DFT results

- bare m-HfO2(001) surface, Zr atom (bonded to 4 Cl, and to 2 O of the surface) of intact adsorbed ZrCl4, coverage = 0.95/nm2: r²SCAN ΔSCF on r²SCAN+rVV10 geometries (remark: not checked against measurements; the surface is metastable, as it has a lower form; partly dissociated, with a bond stretched by over 18%; a bond of the surface opens; less sure for a transition metal in a compound) core-level Zr 3d5/2 binding-energy shift (relative to Zr bonded to 4 Cl in gaseous ZrCl4) -1.75 eV, initial-state part of the Zr 3d5/2 shift (relative to Zr bonded to 4 Cl in gaseous ZrCl4) -0.54 eV, final-state (screening) part of the Zr 3d5/2 shift (relative to Zr bonded to 4 Cl in gaseous ZrCl4) -1.21 eV
- amorphous SiO2 with 4.1 F per nm², ligand transfer F* + HI → I* + HF, which hands I to a top Si atom (originally bonded to 3 O and 1 F), 1.45 nm² cell: HSE06-D3(BJ)//r²SCAN+rVV10 (remark: r2SCAN+rVV10 missed its lab check on barriers; one patch of a glass that a learned potential made; the surface is metastable, as it has a lower form) activation barrier (from the adsorbed state) 1.99 eV, transition-state energy (relative to the separated reactants) 1.60 eV, reverse barrier (from the adsorbed products) 1.14 eV, overall barrier (largest rise from any state to a later one, desorption included) 1.99 eV
- cobalt disilicide (space group Fm-3m), hydrogen interstitial, another low-energy site, H with 2 Si and 2 Co neighbors, 1.33 Å from the nearest ideal Si lattice position: RPBE on rescaled r²SCAN geometries (remark: not checked against measurements) relative energy (above r2SCAN's most stable site, which has H next to 1 Co; without zero-point energy) 0.18 eV
- zincblende Si0.5Ge0.5, complex formed by the fluorine interstitial and germanium-site tin, chemically ordered alloy, defect charge -1, point group C_3v: PBEsol at r²SCAN's lattice (remark: may depend on the cell's size and k-points) bond length F-Si (at the defect) 1.852 Å